Calculated properties

1. LiScMgPt (P4/nmm): r2SCAN meta-GGA V/N 17.3 Å³ per atom
2. Li3Mg2Ga (#194): DFT (PBE) mass per unit volume 2.11 g/cm³, signed distance to the hull of all other phases (positive above) 36 meV/atom, E_coh 1.89 eV/atom, electronic density of states at the Fermi level N(EF) 0.45 per eV per atom
3. K3Ni2F8 (#51): r2SCAN+U highest magnetic moment on any atom 1.69 Bohr magnetons, saturation magnetic polarisation Js 0.00 T, min(E_non-FM) − EFM -53 meV per magnetic atom
4. lithium bismuthide (#160): DFT (PBE) net magnetic moment μ 0.00 μ_B/atom